First-principles data

According to r2SCAN, MnBPb (space group P2$_{1}$/m) (90° spin spiral) has a density of states N(E) averaged over approximately E$_{F}$ ± 0.4 eV of 0.583 states/eV per atom and a largest atomic spin magnetic moment of 3.522 Bohr magnetons. At the PBEsol level, Ni$_{6}$CoSi$_{7}$ (space group P4/mmm) (-1.5% (100) biaxial strain, out-of-plane dimension fixed) shows a density of states N(E) averaged over approximately E$_{F}$ ± 0.4 eV of 0.353 states/eV per atom, a strain-induced change in total energy of 6.801 meV per atom and an average in-plane stress (tensile positive) of -6.742 GPa. According to r2SCAN, La$_{6}$As$_{3}$PSe$_{2}$ (space group C2/m) has a density of states N(E) averaged over approximately E$_{F}$ ± 0.4 eV of 0.317 states/eV per atom, a polycrystalline shear modulus in the Voigt-Reuss-Hill approximation of 42.55 GPa, a Young's modulus (Voigt–Reuss–Hill average) of 106.6 GPa, an isotropic Poisson ratio (VRH) of 0.253, a longitudinal wave speed c$_{L}$ in a polycrystal of 4.649 km/s and a polycrystalline transverse sound velocity of 2.675 km/s. At the GAM level, Y8InSb3Te4 (space group R-3m) shows a density of states N(E) averaged over approximately E$_{F}$ ± 0.4 eV of 0.387 states/eV per atom. According to BEEF-vdW, Pb$_{4}$Fe$_{3}$O$_{8}$F (space group P4/mmm) (under an applied pressure of 3 GPa) has a density of states N(E) averaged over approximately E$_{F}$ ± 0.4 eV of 0.419 states/eV per atom, a spin polarization near the Fermi level of -64.63 % and a largest atomic spin magnetic moment of 3.618 Bohr magnetons. According to r2SCAN, CoCu$_{3}$ (space group Pm$\bar{3}$m) (all spins aligned parallel) has a density of states N(E) averaged over approximately E$_{F}$ ± 0.4 eV of 0.487 states/eV per atom, a spin polarization near the Fermi level of -40.21 % and a largest atomic spin magnetic moment of 1.775 Bohr magnetons. According to N12, Fe$_{2}$Co$_{2}$Al$_{3}$Si (space group P4/mmm) (ordered P4/mmm structure with 8% unlike-atom pairs) has a density of states N(E) averaged over approximately E$_{F}$ ± 0.4 eV of 0.775 states/eV per atom and a largest atomic spin magnetic moment of 0.366 Bohr magnetons. According to HSE06, AgIn$_{5}$ (space group I4/mcm) (under an applied pressure of 2 GPa) has a density of states N(E) averaged over approximately E$_{F}$ ± 0.4 eV of 0.312 states/eV per atom. According to r2SCAN, VNi$_{3}$Se$_{4}$ (space group P$\bar{4}$3m) has a density of states N(E) averaged over approximately E$_{F}$ ± 0.4 eV of 0.861 states/eV per atom. At the r2SCAN level, Mn$_{2}$Pd$_{3}$ (space group I4/mmm) (all spins aligned parallel) shows a density of states N(E) averaged over approximately E$_{F}$ ± 0.4 eV of 0.369 states/eV per atom, a spin polarization near the Fermi level of -27.71 % and a largest atomic spin magnetic moment of 4.144 Bohr magnetons. In experiments on Mn0.80Pd1.20 (alloy, CuAuI type, P4/mmm), the ordered moment is 4.2 μB (for Mn, 298 K, neutron diffraction). According to r2SCAN, ZnCuAl$_{4}$O$_{8}$ (space group F$\bar{4}$3m) (under an applied pressure of 8 GPa) has a density of states N(E) averaged over approximately E$_{F}$ ± 0.4 eV of 0.220 states/eV per atom, a spin polarization near the Fermi level of -98.08 % and a largest atomic spin magnetic moment of 0.653 Bohr magnetons. At the r2SCAN level, Hf$_{2}$Nb$_{3}$MoN$_{6}$ (space group Amm2) (biaxially strained by -3% in the (001) plane) shows a density of states N(E) averaged over approximately E$_{F}$ ± 0.4 eV of 0.334 states/eV per atom, a strain-induced change in total energy of 41.92 meV per atom and an average in-plane stress (tensile positive) of -21.12 GPa.